DFT results

VNbMoP₃ (vanadium niobium molybdenum phosphide) (R3); DFT-r2SCAN; density of states within about 0.4 eV of the Fermi level: 0.462 states/eV per atom
Zr-Ti-Ag compound ZrTi₂Ag (P4/mmm); PET-OMAD-S (machine-learned potential); energy of formation: 0.03 eV/atom
Rb₂PdO₂ (rubidium palladium oxide) (Immm); DFT-r2SCAN (remark: without LO-TO splitting); top optical phonon: 506 cm-1
SnPbAuI₇ (tin lead gold iodide) (P1); SG4; energy of mixing from Pb2AuI7 and Sn2AuI7 in the P-1 structure: 0.136 meV/atom
IrGe (iridium germanide) (P4/nmm); DFT-HSE06; density of states within about 0.2 eV of the Fermi level: 0.530 states/eV per atom; mean Fermi velocity: 5.951 10⁵ m/s
Sr₂CuO₂Cl (R3̄m); optB88-vdW; mean electron mass: 0.63 m_e
MgRu2Ge2 (I4/mmm); DFT-HSE06 (remark: without LO-TO splitting); top optical phonon: 303 cm-1
TbRu₂B₂ (terbium ruthenium boride) (I4/mmm), -1.5% axial strain along [110] at fixed cross-section; DFT-PBEsol; lowest optical phonon at the zone centre (negative if imaginary): 101.6 cm⁻¹